clean tungsten (110) surface, reaction Mo(C6H6)2 → C12H11Mo* + H* (by C-H scission) at a full inhibitor layer of acetic acid (bound by AcOH → C2H3O2* + ½ H2; 7.4 per nm²), less one molecule per cell,, 1.48 nm² supercell | r²SCAN+rVV10 (remark: a spectator ligand has slipped on or left its metal) | TS bond length of the reacting C–H pair: 2.03 angstrom | TS bond length of the reacting H–W pair: 1.88 angstrom | TS bond length of the reacting C–W pair: 3.50 angstrom
clean ruthenium (0001) surface, reaction HfCp(NMe2)3 → C11H22HfN3* + H* (by C-H scission; HfCp(NMe2)3 = (cyclopentadienyl)tris(dimethylamido)hafnium) at a full inhibitor layer of 3-hexyne (bound by hexyne → C6H9* + ½ H2; 3.2 per nm²), 1.57 nm² supercell | r²SCAN+rVV10 | TS bond length of the reacting C–H pair: 1.83 angstrom | TS bond length of the reacting H–Ru pair: 1.83 angstrom | TS bond length of the reacting C–Ru pair: 3.16 angstrom